TaI adsorbed on an aluminum-terminated Al3Ta(110) slab precovered with 9.3 carbon atoms per nm² (1.4 nm² surface supercell) was studied in rev-vdW-DF2 (remark: the surface itself rearranges; the layer rearranges into a lower form than its reference; the layer has a lower arrangement that the search missed; the search may have missed a lower arrangement of the layer; may include a further rebuilding of the surface), where its shortest bond from adsorbate Ta to surface Al equals 2.69 Å, its shortest bond from adsorbate Ta to surface Ta equals 3.01 Å, its shortest bond from adsorbate I to surface Al equals 2.97 Å and its Ta-I bond length within the adsorbate equals 2.79 Å.